First-principles data

## HCOOH* + F* → HCOO* + HF* over Ir(211) at an F precoverage of 12.8 per nm², A = 1.09 nm²
rev-vdW-DF2 results
remark: this method missed its lab check on clean surfaces' barriers; the layer rearranges into a higher form than its reference, and a lower one may exist
ΔE‡ from the separately adsorbed reactants: 1.07 eV

## β-gallia, (Fe(Ga) + Cl(O)) complex, charge +1, spin 5/2, on the O site with 3 Ga at a mean 1.91 Å and the Ga site with 6 O at a mean 2.00 Å, about C1 symmetry, nucleus: O with 3 Ga at 1.87 to 2.13 Å and 1 Fe at 1.94 Å, 1.94 Å from the atom with the most spin
DD-PBE0 on HSE06 geometries results
isotropic hyperfine parameter a for ¹⁷O: -11.5 MHz
anisotropic part b of the ¹⁷O hyperfine interaction (A∥ = a_iso + 2b): -3.19 MHz
¹⁷O NQCC: -2.34 MHz
net unpaired spin inside the atomic Voronoi polyhedron: 0.133 electrons

## niobium monophosphide (NbP) (#109), self-supporting film (orientation (112), thickness 1.09 nm), asymmetric slab of 10 atomic layers, ordered O adlayer (3.4 atoms/nm²) on the Nb-terminated top surface
RPBE on rescaled r2SCAN geometries results
remark: not checked against measurements
adsorption energy per O atom relative to ½ O2 (negative = bound, no ZPE): -3.77 eV

## amorphous In-Zn oxide (In:Zn = 1:1), O atom (neighbours Zn at 2.05 Å (which has 4 O), In at 2.11 Å (4 O), Zn at 2.14 Å (5 O), Zn at 2.14 Å (5 O); 2.36 Å from the defect) at an O vacancy with one H 4.6 Å away (charge -1; as H on metal; the missing O was bonded to 3 In and 1 Zn; the metals nearest to the vacant site are In at 1.7 Å, In at 2.3 Å, In at 2.5 Å, In at 2.5 Å and Zn at 3.5 Å)
r2SCAN ΔSCF results
remark: not checked against measurements; a learned potential made the glass; it may ionize in a larger cell; metals trap two of the electrons, and in HSE06 such forms are almost never as stable as charge +1; without the cell's charged background, about 0.2 eV higher per unit of positive charge
O 1s XPS binding energy shift vs. the mean over O atoms in the defect-free film: -1.43 eV

## amorphous indium gallium zinc oxide with an atomic ratio of In:Ga:Zn = 1:1:4, O atom (bonded to 2 In and 2 Zn; 3.83 Å from the defect) at an O vacancy (charge +2; the missing O was bonded to 1 In, 1 Ga and 2 Zn; nearest metals Zn at 2.1 Å, Zn at 2.3 Å, Ga at 2.3 Å, In at 2.6 Å and Ga at 2.9 Å)
HSE06 on r2SCAN geometries results
remark: such values missed their lab check; a learned potential made the glass
oxygen-17 quadrupolar coupling C_Q: -2.25 MHz

## Si2H6(ad) → 2 SiH3(ad) on Si-terminated NbSi2(10-12), precovered with 6.5 Br per nm², A = 1.53 nm²
optB88-vdW//rev-vdW-DF2 results
remark: the same calculation in rev-vdW-DF2 missed its lab check on clean surfaces' barriers; the surface itself rearranges; the layer rearranges into a higher form than its reference, and a lower one may exist; only an estimate, as no saddle converged; it binds differently on the clean surface; the clean surface's value is doubtful
transition-state destabilisation relative to the clean surface, both energies referenced to the gas (positive = less stable): 1.91 eV

## amorphous In-Ga-Zn oxide (In:Ga:Zn = 4:2:3), In atom (neighbours O at 2.06, 2.07, 2.10, 2.15 and 2.34 Å; nearest metal Ga at 2.97 Å; 4.13 Å from the defect) at an O vacancy with one H 3.1 Å away (charge 0; as H on metal; the missing O was bonded to 1 In, 1 Ga and 2 Zn; the metals nearest to the vacant site are Zn at 1.9 Å, In at 2.2 Å, In at 2.4 Å, Ga at 2.7 Å and Ga at 3.4 Å)
r2SCAN results
remark: a learned potential made the glass; it may ionize in a larger cell; this form is never the stable one in HSE06
l = 0 component of the spin population in the atom's PAW augmentation sphere: 0.004 electrons
p contribution to the atom's net spin in its projector augmented-wave (PAW) sphere: 0.002 electrons
d-orbital spin population in the atom's PAW sphere: 0.001 electrons

## alpha-quartz silicon dioxide, (Hf(Si) + B(Si)) complex, charge 0, spin 1/2, about C1 symmetry, nucleus: Hf with 4 O at 1.90 to 2.03 Å, part of the defect, 2.03 Å from the atom with the most spin
HSE06 results
remark: the isotropic part lacks core polarization
Hf-177 isotropic HFCC: -2.34 MHz
¹⁷⁷Hf anisotropic hyperfine parameter b (A∥ = a + 2b): 4.89 MHz

## SiH4* → SiH3* + H* step on Ni/Si-terminated NiSi(111) carrying 1.3 preadsorbed N,N'-diisopropylacetamidinate (iPr-amd) ligands per nm², 1.54 nm² cell, iPr-amd: N,N'-diisopropylacetamidinate
optB88-vdW//rev-vdW-DF2 results
remark: the same calculation in rev-vdW-DF2 missed its lab check on clean surfaces' barriers; an adsorbed state may be short-lived; no saddle was found on the path
E_max(proposed path) − E(adsorbed reactant): 0.36 eV

## amorphous In-Ga-Zn oxide (In:Ga:Zn = 1:4:1), O atom (neighbours Ga at 1.86 Å (which has 4 O), Ga at 1.90 Å (4 O), Ga at 2.03 Å (5 O); 2.52 Å from the defect) at an O vacancy (charge +2; the missing O was bonded to 1 In and 2 Ga; nearest metals Ga at 2.6 Å, In at 2.6 Å, Ga at 2.8 Å, Ga at 3.0 Å and Ga at 3.2 Å), 1 eV broadening, energy scale calibrated to ZnO's measured peak
r2SCAN with a full core hole results
remark: not checked against measurements; a learned potential made the glass
peak absorption cross section at the oxygen K edge (1st peak out of 2): 1.13 Mb
σ_peak (O K-edge, 2nd of 2 peaks): 0.83 Mb

## ferroelectric orthorhombic hafnium dioxide, (F(O) + C(O)) complex, charge 0, spin 1/2, on the O site with 3 Hf at a mean 2.10 Å and the O site with 4 Hf at a mean 2.18 Å, about C1 symmetry, nucleus: C with 4 Hf at 2.14 to 2.23 Å, part of the defect and with the most spin
r2SCAN on HSE06 geometries results
remark: this charge is never the stable one; the electron may be partly the host's own
net unpaired spin inside the atomic Voronoi polyhedron: 0.670 electrons

## c-boron nitride, (Mg(B) + Mg(B)) complex, ground-state configuration in each charge state
HSE06 results
remark: not checked against measurements
relaxation volume in charge state 0: 19.8 Å^3
biaxial strain coefficient of the defect formation energy ((001) plane, tensile positive), lowest value over all orientations, charge state 0: -818 meV/%
maximum dE_f/dε over defect orientations for biaxial tensile strain in the (001) plane, charge state 0: -699 meV/%
rate of change of the formation energy with uniaxial-stress tensile strain along [110], q = 0, lowest value over orientations: -443 meV/%
dE_f/dε for uniaxial stress ∥ [110] (ε > 0 in tension, q = 0, max. over orientations): -262 meV/%